Calculated properties

| Crystal | Space group | System | Method | Result |
|---|---|---|---|---|
| BaLaTi2O6 | P4/mmm | at 15 GPa | r²SCAN | atomic volume 12 Å^3/atom |
| Zn4Cd3SSe6 | Cm, no. 8 | +1.5% axial strain in the [010] direction | GGA-PBEsol | hole conductivity effective mass (directional harmonic mean) 0.219 m0; E_strained − E_unstrained 0.935 meV per atom; uniaxial normal stress (compression negative) 0.901 GPa |